Computed values

Formula & Symmetry & Case & Theory & Remark & Result \\
\hline
formation of 2 NH$_{2}$* from N$_{2}$H$_{4}$* on Ru(0001) at a precoverage of 9.8 NH nm⁻² & - & 1.02 nm² of surface per periodic cell & optB88-vdW//rev-vdW-DF2 & the same calculation in rev-vdW-DF2 missed its lab check on clean surfaces' barriers; the barrier may be too high, as the path starts above the reactants' lowest state; the layer rearranges into a higher form than its reference, and a lower one may exist; any barrier to entering the layer is left out & E$_{a}$,app (from the gas-phase reactant) -0.23 eV \\
lithium–indium neutral-atom pair in isolation & - & lowest state identified, spin-unrestricted SCF & scalar-relativistic ωB97M-V & unlike r2SCAN's & difference between the numbers of majority- and minority-spin electrons at 2.4 Å 0.00 \\
freestanding HfO$_{2}$ membrane with (011) faces and 8 cation layers, derived from the monoclinic P21/c polymorph & - & both surfaces substituted, each with 1 × (3 O → 2 N) per 37 Å² & r2SCAN+rVV10 & not checked against measurements & surface energy per unit area (mean of both faces, relative to the crystal and free NH3 and H2O at 0 K) 4.22 J m-2; relative energy (references: monoclinic P21/c bulk, free NH$_{3}$ and free H$_{2}$O, 0 K) 1226.9 meV per cation; energy to replace 3 O of the bare film with 2 N, using NH$_{3}$ and producing H$_{2}$O (negative if favored) 5.200 eV; magnitude of the vacuum-level step across the film 0.00 eV; ionization potential change ΔI compared with the bare slab (bulk valence band top to vacuum level, both faces averaged) -0.40 eV \\
amorphous InGaZnO4 & - & O atom (bonded to 1 Ga and 2 Zn; 1.80 Å from the defect) at interstitial H (charge +1; as a hydroxyl; nearest metals Ga at 2.5 Å, Zn at 2.6 Å, Zn at 2.7 Å, In at 2.7 Å and Zn at 3.1 Å) & r2SCAN meta-GGA & such values missed their lab check; a learned potential made the glass & C_Q (e²qQ/h) of ¹⁷O -2.44 MHz; quadrupole asymmetry parameter η 0.37 \\
gaseous Mo(tBu)Cl5 & - & name: (tert-butyl)pentachloromolybdenum & ωB97M-V without VV10//ωB97X-D3(BJ) & - & electric dipole moment 4.79 D \\
in-plane V_Se–V_Se divacancy in free-standing monolayer 1T-PtSe$_{2}$ & - & - & HSE06 hybrid DFT & depends on the cell's size; not checked against measurements & complex binding energy (neutral pair from neutral constituents, positive = bound) -0.06 eV \\
gas-phase reaction In(OEt) → InH + MeCHO & - & - & r2SCAN-D4//PBE0-D3(BJ) & not checked against measurements & ΔH_298K for the reaction 169.9 kJ/mol \\
InAs & F-43m & Ge on As's site at the intrinsic stacking fault on (111), charge -1, relative to its site in the bulk on the polar fault's lower-energy side & r2SCAN (VASP) & not checked against measurements; uncertain by about 0.005 eV from the potential step across the fault & site energy at 0.4 Å from the fault center toward the anion face (hexagonal stacking) 0.031 eV; site energy ΔE in a hexagonal (h) stacking environment, 3.1 Å from the centre of the planar defect towards the cation-terminated face 0.036 eV; relative defect energy ΔE at a cubic (k) site 4.0 Å from the fault mid-plane towards the anion-polar face 0.009 eV; relative defect energy ΔE at a cubic (k) site 11.1 Å from the fault mid-plane towards the anion-polar face 0.000 eV \\
adsorbed HBr on Si-terminated NbSi$_{2}$(10$\bar{1}$2) & - & - & rev-vdW-DF2 & - & ΔZPE_ads 0.02 eV; adsorbate net charge from Bader charge analysis -0.09 e; ΔΦ upon adsorption (1 adsorbate per 1.53 nm²) 0.19 eV; largest harmonic frequency of the adsorbed species 2094 cm⁻¹ \\
MoSi2 & I4/mmm & (001) surface, outer planes as cut: Si/Si/Mo/Si at depths of 0.0/1.3/2.6/3.9 Å, axes: 3.2 × 3.2 × 7.9 Å & rev-vdW-DF2 & not checked against measurements & surface energy per unit area (at mid-range chemical potentials) 3.03 J m-2; surface energy per unit area (Si-poor limit) 3.45 J m-2; surface energy per unit area (Si-rich limit) 2.62 J m-2 \\
4H-SiC & P63mc & Cr on Si's site, on the quasi-cubic site of Si, net spin 3 μB at charge -1 and 4 μB at charge -2 & DD-r2SCAN + one-dimensional multiphonon theory with HSE06 coupling & such values missed their lab check badly, and real capture can be far faster & direct MPE electron capture cross section at 300 K (initial charge -1) 2.5e-17 cm² \\
gas-phase reaction AlF3(NH3) → AlF3 + NH3 & - & - & a collision-limit estimate on ωB97M(2)//PBE0-D3(BJ) & not checked against measurements & log10 of an upper bound on the high-pressure rate constant in s⁻¹ at 200 °C -1.0; log10 of an upper bound on the high-pressure rate constant in s⁻¹ at 300 °C 2.2; log10 of an upper bound on the high-pressure rate constant in s⁻¹ at 400 °C 4.3 \\
bare Si(100), with buckled dimers (p(2×2)) versus amorphous Al2O3 with 7.2 OH per nm² & - & initial uptake of Si2H6 with no inhibitor, precursor at 10 Pa & transition-state theory on HSE06-D3(BJ)//r2SCAN+rVV10 (no better than guessing on published processes) & r2SCAN+rVV10 missed its lab check on sticking probabilities; first steps on ideal surfaces, not a film's selectivity; one patch of a glass that a learned potential made; the slab has a lower form; this approach missed its lab check on selectivity & log10 of the ratio of the uptake rate on bare Si to that on Al$_{2}$O$_{3}$ at 400 °C 5.5 \\
step in which adsorbed Al(CH$_{3}$)$_{3}$ and adsorbed CuCl react to give adsorbed Al(CH$_{3}$)$_{3}$Cl and adsorbed Cu on Al-terminated θ-CuAl$_{2}$(001) & - & - & harmonic transition-state theory on RPBE//rev-vdW-DF2 & the surface itself rearranges & log10(k$_{rev}$/s⁻¹) at 300 °C, per site at unit coverages 9.6 \\
one Fe atom on free-standing graphene with a divacancy whose 4 rim atoms are alternately substituted by N and O & - & in its adsorbed configuration & r2SCAN+rVV10 & - & electrons lost by Fe according to Bader charge analysis 1.12 e; minimum Fe–N distance 1.88 angstrom; minimum Fe–O distance 1.90 angstrom \\
gas-phase dissociative ionization e⁻ + CoCp(CO)(N2) → CoCp(CO) + N2⁺ + 2 e⁻ & - & - & PBE0-D3(BJ)//ωB97X-D3(BJ) & not checked against measurements; a ground state's spin is unsure & thermodynamic threshold (T = 0 K) 15.96 eV \\